First-principles data

Q: What does SevenNet-l3i5 (machine-learned potential) give for Pd4Cu3Sn2 (C2/m)?
A: The average volume per atom is 15.4 Å3/atom.